tetragonal ordered Mg0.5Cd0.5Te [I-42d] | r²SCAN+D3(BJ) | volume 33.9 Å^3/atom
monoclinic V3WO8 [P2/m] | GGA-PBEsol | formation enthalpy -2.37 eV/atom
trigonal VHfS2Se2 [P-3m1] | PBE+D3(BJ) | volume 20.0 Å^3/atom
orthorhombic PbSi4CGe4 [Imm2] | MACE-MPA-0 (machine-learned potential) | formation enthalpy 0.27 eV/atom
monoclinic Mo2CoS4 [C2/m], under biaxial strain of -1.5% in the (010) plane | GGA-PBE | longest Mo bond length in the first coordination shell 2.942 Å | out-of-plane strain ε⊥ for the (010) orientation 1.009 %
cubic LiRuIn2 [Fm-3m], +4.5% (110) biaxial strain, out-of-plane dimension fixed | SevenNet-0 (machine-learned potential) | elastic strain energy 32.30 meV per atom | average in-plane normal stress (+ tensile, − compressive) 5.823 GPa
Na2ZnGeO4 [Pmm2] | GGA-PBEsol | lowest zone-centre optic mode frequency (negative when imaginary) -286.3 cm⁻¹
hexagonal WPCl [P-6m2] | LDA (VWN) | D(E) averaged from about 0.2 eV below to about 0.2 eV above EF 0.650 states/eV per atom
orthorhombic ordered Ge0.125Si0.875 [Amm2], at 3 GPa | GFN1-xTB (tight binding) | theoretical energy band gap 0.20 eV
Nb2CN [Pmmn], +2% uniaxial strain along [001] | PET-OMat-S (machine-learned potential) | volume 11.4 Å^3/atom
Mg6SeSTe4 [P3] | TPSS | hole conductivity effective mass (directional harmonic mean) 0.518 m_0
trigonal K2Sr2Si2O7 [P-3] | SevenNet-0 (machine-learned potential) | lowest zone-centre optic mode frequency (negative when imaginary) -148.9 cm⁻¹
trigonal NbReSTe3 [P3m1] | r²SCAN+rVV10 | volume 24.3 Å^3/atom
L10 MnGa [P4/mmm], spins alternating (001) planes | GGA-PBEsol | D(E) averaged from about 0.4 eV below to about 0.4 eV above EF 0.624 states/eV per atom | largest on-site spin moment 2.386 μB | total energy relative to the ferromagnetically initialized calculation 41.15 meV per Mn atom
orthorhombic Pb2SnSe3 [Cmcm] | optB88-vdW (remark: doubtful: it includes the strain energy of another functional's geometry) | energy per atom referenced to the P2/m atomic arrangement 2.341 meV per atom
orthorhombic Ru2CoCu [Pmmm], under biaxial strain of -1.5% in the (001) plane | GGA-PBEsol (remark: doubtful) | a 2.526 Å | unit-cell edge length b 3.618 Å | lattice parameter c 5.227 Å | calculated density 11.28 g cm⁻³ | mean distance to the closest neighbouring atom 2.526 Å | shortest Co–neighbor distance in the first coordination shell 2.526 Å